crystal & symmetry & case & method & remark & result \\
\hline
Ba (barium metal) & - & (0001)-oriented film, thickness t ≈ 14 Å & vdW-DF-cx & - & work function 0.6 eV \\
TiCoNi2Al2 & Cmmm, #65 & (010) slab, slab thickness = 18.6 Å & HSE06 & - & density of states within about 0.2 eV of the Fermi level 0.281 states/eV per atom \\
Ru9Ir7 & P3m1, #156 & - & BEEF-vdW & doubtful: it includes the strain energy of another functional's geometry & formation energy 0.0 eV per atom \\
La3In2Ga & P-3m1, #164 & (10-10) slab, slab thickness = 4.7 Å & PET-OMAD-S (machine-learned potential) & - & surface energy 0.8 J/m² \\
MgSiO3 post-perovskite & Cmcm & In substituting for Si, 1 in 12 & r2SCAN & - & net spin moment of the cell 0.977 μB; largest spin moment on one atom 0.049 μB \\
Co3PtCu3 & R3m & - & EAM (force field) & - & lowest optical phonon at the zone centre (negative if imaginary) 40.45 cm⁻¹ \\
In3Ga2As5 & C2, #5 & (100) slab, slab thickness = 4.7 Å & MACE-MPA-0 (machine-learned potential) & - & surface energy 0.7 J/m² \\
AgAsO3 & R-3 & Cu substituting for Ag, 1 in 8 & r²SCAN+rVV10 & - & calculated widest gap near the Fermi level 0.514 eV; calculated gap between filled and empty levels 0.017 eV \\
LaYTa2O8 & C2, #5 & - & PBEsol & - & hole mass (harmonic mean over directions) 2.082 m_e; shear modulus (Hill average) 69.67 GPa; Young's modulus (Hill average) 181.6 GPa; highest zone-centre vibration of the computed cell 796.8 cm⁻¹; energy of mixing from YTaO4 and LaTaO4 in the C2/c structure 11.76 meV/atom; Poisson's ratio (Hill average) 0.303 \\
LiZrRhSn & F-43m & - & r2SCAN & - & electron effective mass 2.46 electron masses \\
rhombohedral lanthanum gallium oxide & R-3c, #167 & vanadium incorporated on the gallium sublattice, 1 in every 8 substituted & r²SCAN+D3(BJ)-ATM & - & net spin moment of the cell 2 μB; largest spin moment on one atom 1.592 μB \\
La4SiP2Se & P-1, #2 & - & optPBE-vdW & - & density of states within about 0.4 eV of the Fermi level 0.362 states/eV per atom \\
B2 VRu & - & - & PBEsol+DMFT & - & largest lasting moment of a d shell in the paramagnet 0.434 μB; largest instantaneous moment of a d shell 1.887 μB; mass enhancement of the quasiparticles 1.370 \\
Ca2Cu7Al3 & P2/m, #10 & mercury incorporated on the aluminum sublattice (next to 2 Al and 6 Cu), 1 in every 6 substituted & HSE12 & - & density of states within about 0.4 eV of the Fermi level 0.335 states/eV per atom \\
Ca2Pd6Sb3 & P-62m, #189 & - & OFR2 & doubtful: it includes the strain energy of another functional's geometry & formation energy -0.6 eV per atom \\
BaPdP & I41md & (100) surface, 4.4 Å film & TM & - & work function 2.0 eV \\
BaCaLaN2 & P2/m & - & rVV10 & - & calculated band gap 0.0 eV \\
Mn3Fe & I4/mmm & (100) surface, 8.7 Å film & PET-OMat-S (machine-learned potential) & - & surface energy 2.7 J/m² \\
RuIr2Co & - & (100)-oriented film, ~8 Å slab cut parallel to the {110} planes of the tetragonal parent structure & r2SCAN & - & density of states within about 0.2 eV of the Fermi level 1.083 states/eV per atom; spin polarisation near the Fermi level -8.06 %; largest spin moment on one atom 2.087 μB \\
ZrMoGe & Pnma & (010) surface, 3.5 Å film & PBEsol & - & work function 3.9 eV \\
Mn3AlTe6 & P1, #1 & - & HSE03 & - & largest spin moment on one atom 4.256 μB \\
GeSiO4 & Cmmm, #65 & (010) slab, slab thickness = 6.1 Å & PBEsol & - & surface energy 0.9 J/m² \\
RaMg2S3 & Immm & - & HSE06 & - & calculated smallest direct gap 3.685 eV \\
Rb2ZnP2Se6 & P-1 & Sb substituting for Se (site 5 of 6), 1 in 24 & PBEsol & - & substitution energy 1.7 eV \\
Hf4ZrSe8Te2 & - & 2D sheet & HSE06 & - & electron affinity 4.8 eV \\
BaZn2Al & R3m, #160 & neutral zinc vacancy (site 1 of 2), 32-atom simulation cell & WC & - & density of states within about 0.4 eV of the Fermi level 0.630 states/eV per atom \\
AuIn8Bi2 & C2/m, #12 & (100) slab, slab thickness = 8.5 Å & PBEsol & - & density of states within about 0.2 eV of the Fermi level 0.527 states/eV per atom \\
rock-salt SnAs & Fm-3m & (110) surface, 8.1 Å film & PBEsol & - & surface energy 0.6 J/m² \\
Co5NiGa6 & Cmmm, #65 & - & SOGGA & doubtful: it includes the strain energy of another functional's geometry & formation energy -0.4 eV per atom \\
RbAu2PSe4 & I222, #23 & - & GAM & - & hole mass (harmonic mean over directions) 0.719 m_e \\
Hf5Ta2C7 & C2/m, #12 & neutral carbon vacancy (site 1 of 4), 42 atoms per supercell, pure elements as reference & PET-OMAD-S (machine-learned potential) & - & formation energy 1.4 eV \\
Hf3TiS4Se4 & Cm, #8 & - & PET-OMAD-S+D3(BJ) (machine-learned potential) & - & formation energy -1.4 eV per atom \\